- reaction Ti(CH3)2Cp2* + H* → Ti(CH3)2(Cp)* + CpH* on Si-terminated C54-TiSi2(111) precovered with 13.2 H per nm², 1.82 nm² surface supercell: optB88-vdW//rev-vdW-DF2 (remark: the same calculation in rev-vdW-DF2 missed its lab check on clean surfaces' barriers; the surface itself rearranges; the layer rearranges into a lower form than its reference; the layer has a lower arrangement that the search missed; the search may have missed a lower arrangement of the layer; may include a further rebuilding of the surface; only an estimate, as no saddle converged) barrier height from the separately adsorbed reactants 1.68 eV
- a-InGaZnO (In:Ga:Zn = 10:1:1), Ga atom (bonded to 4 O at 1.82 to 1.88 Å), quenched, defect-free, sample ID 6: HSE06 on r2SCAN geometries (remark: such values missed their lab check; a learned potential made the glass) ⁷¹Ga quadrupolar coupling constant C_Q 12.4 MHz
- TiO₂-terminated tetragonal SrTiO₃(001), initially bare, with 5.0 O per nm² each replaced by 2 F, removal of one surface atom as TiF4(g), surface unit cell of 1.21 nm²: rev-vdW-DF2//r2SCAN+rVV10 (remark: not checked against measurements; a rebuilt layer, which a real surface needn't reach; an upper bound; the slab may be too thin) removal energy at the easiest site found, with any ligands taken from the surface 5.58 eV
- cubic diamond (carbon), complex formed by an interstitial hydrogen atom and magnesium on a lattice site, Cs geometry, charge q = -1: RPBE at r2SCAN's lattice (remark: may depend on the cell's size and k-points) H-C bond distance at the defect site 1.056 Å, Mg-H bond distance at the defect site 1.539 Å